Computed values

r2SCAN+rVV10 with HSE06 band edges run on P4/nmm LaOBr(001) on R-3m CuCrO2(1-102) finished: ΔE_v (LaOBr relative to CuCrO2) = -2.35 eV, ΔE_c (LaOBr relative to CuCrO2) = -0.586 eV
r2SCAN+rVV10 run on Cu2SnTe3(101) (Imm2) grown on BN(0001) (P63/mmc) finished: shortest distance across the interface = 3.21 Å, interfacial dipole energy = 0.265 eV
r2SCAN+rVV10 with HSE06 band edges run on RbLaS2(0001) (R-3m) on SbI3(0001) (R-3) finished: ΔE_v (RbLaS2 relative to SbI3) = 1.88 eV, ΔE_c (RbLaS2 relative to SbI3) = 3.11 eV
r2SCAN+rVV10 run on TiIr3(111) (Pm-3m) grown on MgPSe3(0001) (R-3) (remark: this method failed a lab check: work of separation) finished: work of interfacial separation = 1.71 J/m^2
r2SCAN+rVV10 run on Mg3Nb6O11(01-12) (P-3m1) grown on Ba2ZrO4(110) (I4/mmm) finished: work of interfacial separation = 1.56 J/m^2, shortest distance across the interface = 2.05 Å, interfacial dipole energy = 1.04 eV
r2SCAN+rVV10 run on LaN(100) (Fm-3m) grown on Al2O3(11-23) (R-3c) finished: work of interfacial separation = 2.20 J/m^2, shortest distance across the interface = 1.82 Å, interfacial dipole energy = -0.721 eV
r2SCAN+rVV10 run on Nb3TeCl7 (2L) (remark: this method failed a lab check: normal stiffness) finished: interfacial normal stiffness = 54.3 GPa/nm
r2SCAN+rVV10 with HSE06 band edges run on GeTe(11-20) (R3m) on Ba4Ta2O9(0001) (P63/m) finished: ΔE_v (GeTe relative to Ba4Ta2O9) = 0.314 eV, ΔE_c (GeTe relative to Ba4Ta2O9) = -4.58 eV
r²SCAN run on a-HfO2–HfIr interface (remark: a learned potential made the glass; this method failed a lab check: effective work function on HfO₂) finished: metal gate effective work function = 3.79 eV
r2SCAN+rVV10 with HSE06 band edges run on HfZrO4(101) (P-1) [baddeleyite (-101)] with a Mo2C(010) (Pbcn) overlayer (remark: this method failed a lab check: a barrier's change between two metals on one substrate) finished: electron Schottky barrier = 1.25 eV, hole Schottky barrier = 4.12 eV
r2SCAN+rVV10 run on SnO(001) (P4/nmm) grown on MgO(100) (Fm-3m) finished: work of interfacial separation = 0.287 J/m^2, shortest distance across the interface = 3.51 Å, interfacial dipole energy = -0.00482 eV
r2SCAN+rVV10 run on Ge2ON2(110) (Cmc21) grown on Al2O3(11-23) (R-3c), lattice match 2 finished: work of interfacial separation = 1.96 J/m^2, shortest distance across the interface = 1.78 Å, interfacial dipole energy = 1.03 eV
r2SCAN+rVV10 run on Fm-3m Cu(110) on I-42d CuAlS2(110) finished: shortest distance across the interface = 2.26 Å, interfacial dipole energy = -0.609 eV
r2SCAN+rVV10 run on Pt3Ge(112) (I4/mcm) grown on YPtSb(110) (F-43m) (remark: this method failed a lab check: work of separation) finished: work of interfacial separation = 2.48 J/m^2
r2SCAN with HSE06 band edges run on GdSi/Si(001) contact, with interfacial Te (remark: this method failed a lab check: a barrier's change on adding atoms; 4f levels left out) finished: electron Schottky barrier = 0.344 eV, hole Schottky barrier = 0.775 eV
r2SCAN+rVV10 with HSE06 band edges run on Y2O3(110) (Ia-3) with a Pt(110) (Fm-3m) overlayer (remark: this method failed a lab check: a barrier's change between two metals on one substrate) finished: electron Schottky barrier = 2.51 eV, hole Schottky barrier = 3.17 eV
r2SCAN+rVV10 with HSE06 band edges run on Al2O3(01-12) (R-3c) with an YSi(010) (Cmcm) overlayer (remark: this method failed a lab check: a barrier's change between two metals on one substrate) finished: electron Schottky barrier = 2.62 eV, hole Schottky barrier = 5.58 eV
r2SCAN+rVV10 with HSE06 band edges run on F-43m CuBr(110) on Fd-3m Ge(110) finished: ΔE_v (CuBr relative to Ge) = -1.18 eV, ΔE_c (CuBr relative to Ge) = 0.337 eV; vs observed: the interface of Ge with CuBr: valence band offset = 0.7 eV (Ge's edge is the higher, photoemission), conduction band offset = 1.6 eV (CuBr's edge is the higher, photoemission)
r2SCAN+rVV10 with HSE06 band edges run on YAlO3(100) (Pnma) with a Pt(111) (Fm-3m) overlayer (remark: this method failed a lab check: a barrier's change between two metals on one substrate) finished: electron Schottky barrier = 3.83 eV, hole Schottky barrier = 3.52 eV
r2SCAN+rVV10 with HSE06 band edges run on BaAl2O4(10-10) (P6322) on MnTiO3(0001) (R-3), lattice match 2 finished: ΔE_v (BaAl2O4 relative to MnTiO3) = -1.44 eV, ΔE_c (BaAl2O4 relative to MnTiO3) = 0.840 eV
r2SCAN+rVV10 run on Al(100) (Fm-3m) grown on Rb2HgO2(110) (I4/mmm), lattice match 3 finished: shortest distance across the interface = 1.69 Å, interfacial dipole energy = 2.01 eV
r2SCAN+rVV10 run on YNi2(111) (Fd-3m) grown on Cr2O3(0001) (R-3c) finished: shortest distance across the interface = 2.20 Å, interfacial dipole energy = 0.370 eV
r2SCAN+rVV10 run on Ag(111) (Fm-3m) grown on TiO2(101) (I41/amd) (remark: this method failed a lab check: work of separation) finished: work of interfacial separation = 0.697 J/m^2
r2SCAN+rVV10 with HSE06 band edges run on Bi2Se3(0001) (R-3m) on BaHfN2(001) (P4/nmm) finished: ΔE_v (Bi2Se3 relative to BaHfN2) = -0.990 eV, ΔE_c (Bi2Se3 relative to BaHfN2) = -2.91 eV
r2SCAN+rVV10 run on P21/m ZrTe3(001) on Cmcm NiB(110) finished: work of interfacial separation = 1.60 J/m^2, shortest distance across the interface = 2.50 Å, work function of ZrTe3 minus that of NiB = 0.0171 eV
r2SCAN+rVV10 run on MgAu(110) (Pm-3m) grown on NdRhO3(001) (Pnma) (remark: this method failed a lab check: work of separation) finished: work of interfacial separation = 2.50 J/m^2
r2SCAN+rVV10 with HSE06 band edges run on Fm-3m CsH(110) on Immm RbO(011) finished: ΔE_v (CsH relative to RbO) = -0.258 eV, ΔE_c (CsH relative to RbO) = -0.535 eV
r²SCAN run on Li2NiSn2 (I41/amd) finished: formation energy from the elements = -0.34 eV/atom
r2SCAN+rVV10 with HSE06 band edges run on La2O2Se(01-11) (P-3m1) on Sr2TiO4(001) (I4/mmm) finished: ΔE_v (La2O2Se relative to Sr2TiO4) = 1.07 eV, ΔE_c (La2O2Se relative to Sr2TiO4) = 0.795 eV
r2SCAN+rVV10 run on MgI2 on GeS finished: areal binding energy = 12.2 meV/Å^2, interlayer separation = 3.58 Å, interface dipole potential step = -0.154 eV
r2SCAN+rVV10 run on P4/mmm MnGa(101) on Pnnm CaBr2(110) (remark: this method failed a lab check: work of separation) finished: work of interfacial separation = 0.289 J/m^2
r2SCAN+rVV10 run on Mo(110) (Im-3m) grown on AlSb(110) (F-43m) finished: shortest distance across the interface = 2.58 Å, interfacial dipole energy = 0.628 eV